Calculated properties

compound	space group	observed	theory	result
monoclinic calcium plutonium nitride Ca5PuN4	C2/m	-	r²SCAN shifted to the HSE06 gap	refractive index at 589 nm in a direction 14° from the b axis 2.29; n (λ = 589 nm, E at 20° to a) 2.62; refractive index at 28° from [001] at a wavelength of 589 nm 2.97
tetragonal Cs1 F4 I1	I4/mcm	-	r²SCAN shifted to the HSE06 gap	refractive index at 589 nm (E ⊥ c) 1.55; real part of the refractive index for E ∥ c at 589 nm 1.67
monoclinic As1 Ba4 Cl1 Te2	P2/m	-	r²SCAN+rVV10 shifted to the HSE06 gap	n (λ = 589 nm, E at 51° to a) 2.57; refractive index for 589 nm light polarised parallel to the b-axis 2.58; refractive index at 32° from [001] at a wavelength of 589 nm 2.80
Ac2CdZrO6	P21/c	-	r²SCAN shifted to the HSE06 gap	refractive index at 23° from [001] at a wavelength of 589 nm 2.06; refractive index for 589 nm light polarised parallel to the b-axis 2.08; n (λ = 589 nm, E at 12° to a) 2.08
monoclinic sodium thallium calcium oxide NaTlCaO3	P2_1/m	-	r²SCAN shifted to the HSE06 gap	refractive index at 17° from [001] at a wavelength of 589 nm 2.13; refractive index for 589 nm light polarised parallel to the b-axis 2.19; n (λ = 589 nm, E at 17° to a) 2.23
Ba6Mg7H26	Immm	-	r²SCAN shifted to the HSE06 gap	real part of the refractive index for E ∥ a at 589 nm 2.05; refractive index for 589 nm light polarised parallel to the b-axis 2.04; real part of the refractive index for E ∥ c at 589 nm 2.04
trigonal Fr1 O8 Se2 Y1	P-3	-	r²SCAN shifted to the HSE06 gap	refractive index at 589 nm (E ⊥ c) 1.63; real part of the refractive index for E ∥ c at 589 nm 1.64
orthorhombic Bi3 Br4 La1 O4	Amm2	-	r²SCAN+rVV10 shifted to the HSE06 gap	real part of the refractive index for E ∥ a at 589 nm 2.50; refractive index for 589 nm light polarised parallel to the b-axis 2.50; real part of the refractive index for E ∥ c at 589 nm 2.32
orthorhombic YAl2CmO6	Imm2	-	r²SCAN shifted to the HSE06 gap	real part of the refractive index for E ∥ a at 589 nm 2.01; refractive index for 589 nm light polarised parallel to the b-axis 1.99; real part of the refractive index for E ∥ c at 589 nm 2.03
monoclinic rubidium cerium uranium sulfide Rb2Ce2US6	C2/m	-	r²SCAN+rVV10 shifted to the HSE06 gap	RI (λ = 589 nm, ⊥ ab plane) 1.93; n (λ = 589 nm, E at 42° to a) 2.10; refractive index at 589 nm in a direction 42° from the b axis 2.10
double perovskite Ca2FeSbO6	-	-	r²SCAN+U shifted to the HSE06 gap	RI (λ = 589 nm, ⊥ ab plane) 2.06; n (λ = 589 nm, E at 32° to a) 2.07; refractive index at 589 nm in a direction 32° from the b axis 2.09
C26H22Br2N2O4	P-1	-	r²SCAN+rVV10 shifted to the HSE06 gap	refractive index at 34° from [001] at a wavelength of 589 nm 1.54; n (λ = 589 nm, E at 44° to a) 1.91; refractive index at 589 nm in a direction 38° from the b axis 2.07
monoclinic sodium gold chloride NaAuCl6	C2/m	-	r²SCAN+rVV10 shifted to the HSE06 gap	n (λ = 589 nm, E at 33° to a) 1.59; refractive index for 589 nm light polarised parallel to the b-axis 1.95; refractive index at 12° from [001] at a wavelength of 589 nm 2.06
monoclinic thallium calcium magnesium chloride Tl2CaMgCl6	C2/m	-	r²SCAN+rVV10 shifted to the HSE06 gap	refractive index at 589 nm for light polarized almost perpendicular to the bc plane 1.91; refractive index for 589 nm light polarised parallel to the b-axis 1.91; refractive index at 4° from [001] at a wavelength of 589 nm 1.93
rhombohedral lithium lanthanum selenide LiLaSe2	R-3m	-	r²SCAN+rVV10 shifted to the HSE06 gap	refractive index at 589 nm (E ⊥ c) 2.69; real part of the refractive index for E ∥ c at 589 nm 2.59
monoclinic terbium bismuth iodide TbBiI6	C2	-	r²SCAN+rVV10 shifted to the HSE06 gap	RI (λ = 589 nm, ⊥ ab plane) 2.44; refractive index for 589 nm light polarised parallel to the b-axis 2.51; real part of the refractive index for E ∥ a at 589 nm 2.51
orthorhombic As1 Au1 S1	Pca2_1	-	r²SCAN+rVV10 shifted to the HSE06 gap	real part of the refractive index for E ∥ a at 589 nm 3.49; refractive index for 589 nm light polarised parallel to the b-axis 5.21; real part of the refractive index for E ∥ c at 589 nm 5.62
orthorhombic cobalt indium zirconium selenide CoInZrSe3	Cmcm	-	r²SCAN shifted to the HSE06 gap	real part of the refractive index for E ∥ a at 589 nm 4.25; refractive index for 589 nm light polarised parallel to the b-axis 3.98; real part of the refractive index for E ∥ c at 589 nm 3.95
monoclinic bismuth fluoride Bi2F7	P2_1/m	-	r²SCAN+rVV10 shifted to the HSE06 gap	refractive index at 589 nm for light polarized almost perpendicular to the bc plane 1.77; refractive index for 589 nm light polarised parallel to the b-axis 1.82; refractive index at 7° from [001] at a wavelength of 589 nm 1.86
BiIn2GaS6	P21/m	-	r²SCAN+rVV10 shifted to the HSE06 gap	refractive index at 13° from [001] at a wavelength of 589 nm 2.88; n (λ = 589 nm, E at 40° to a) 2.92; refractive index for 589 nm light polarised parallel to the b-axis 2.98
monoclinic barium praseodymium protactinium oxide Ba2PrPaO6	P2_1/c	-	r²SCAN shifted to the HSE06 gap	refractive index at 589 nm nearly normal to the ab plane 1.96; refractive index for 589 nm light polarised parallel to the b-axis 1.96; n (λ = 589 nm, E at 3° to a) 1.98
monoclinic C10H22Cl4N2Pt	P2_1/c	-	r²SCAN+rVV10 shifted to the HSE06 gap	n (λ = 589 nm, E at 47° to a) 1.71; refractive index for 589 nm light polarised parallel to the b-axis 1.78; refractive index at 23° from [001] at a wavelength of 589 nm 1.79
rhombohedral cesium lanthanum indium chloride CsLaIn2Cl6	R3	-	r²SCAN+rVV10 shifted to the HSE06 gap	refractive index at 589 nm (E ⊥ c) 1.92; real part of the refractive index for E ∥ c at 589 nm 1.91
orthorhombic O2 S1 Y2	Immm	O2 S1 Y2 (P-3m1): refractive index = 2.15	r²SCAN shifted to the HSE06 gap	real part of the refractive index for E ∥ a at 589 nm 2.17; refractive index for 589 nm light polarised parallel to the b-axis 1.96; real part of the refractive index for E ∥ c at 589 nm 2.09
NaTl2Rh3F12	R-3m	-	r²SCAN shifted to the HSE06 gap	refractive index at 589 nm (E ⊥ c) 1.86; real part of the refractive index for E ∥ c at 589 nm 1.80
TlBi2NiO6	R3	-	r²SCAN+U shifted to the HSE06 gap	refractive index at 589 nm (E ⊥ c) 3.02; real part of the refractive index for E ∥ c at 589 nm 2.45
triclinic C10H28Cl4P4Si	P-1	-	r²SCAN+rVV10 shifted to the HSE06 gap	refractive index at 589 nm in a direction 29° from the b axis 1.73; n (λ = 589 nm, E at 32° to a) 1.76; refractive index at 29° from [001] at a wavelength of 589 nm 1.78
tetragonal neodymium sulfide Nd10S19	P4_2/n	-	r²SCAN shifted to the HSE06 gap	refractive index at 589 nm (E ⊥ c) 3.15; real part of the refractive index for E ∥ c at 589 nm 2.84
monoclinic rubidium actinium neptunium sulfide Rb2Ac2NpS6	C2/m	-	r²SCAN+rVV10 shifted to the HSE06 gap	RI (λ = 589 nm, ⊥ ab plane) 1.99; real part of the refractive index for E ∥ a at 589 nm 2.16; refractive index for 589 nm light polarised parallel to the b-axis 2.16
orthorhombic gadolinium cobalt hydride GdCoH3	Cmcm	-	r²SCAN shifted to the HSE06 gap	real part of the refractive index for E ∥ a at 589 nm 5.02; refractive index for 589 nm light polarised parallel to the b-axis 3.49; real part of the refractive index for E ∥ c at 589 nm 2.94
RbNaSb2O4	C2	-	r²SCAN shifted to the HSE06 gap	refractive index for 589 nm light polarised parallel to the b-axis 1.84; refractive index at 589 nm for light polarized almost perpendicular to the bc plane 1.89; refractive index at 7° from [001] at a wavelength of 589 nm 1.99
tetragonal gold bromide AuBr	P4_2/ncm	-	r²SCAN+rVV10 shifted to the HSE06 gap	refractive index at 589 nm (E ⊥ c) 2.65; real part of the refractive index for E ∥ c at 589 nm 2.50